Computed values

compound  symmetry  case  functional  remark  isotropic hyperfine interaction with the oxygen-17 nucleus [MHz]  ¹⁷O dipolar hyperfine coupling T (A∥ = a_iso + 2T) [MHz]
monoclinic HfO2  P21/c  Ta on Hf's site next to Y on Hf's site, charge -1, spin 1/2, about C1 symmetry, nucleus: O with 3 Hf at 2.11 to 2.28 Å and 1 Ta at 2.21 Å, 2.21 Å from the atom with the most spin  r2SCAN on HSE06 geometries  in a test radical the isotropic part was over 25% off the all-electron value  -3.37  -3.79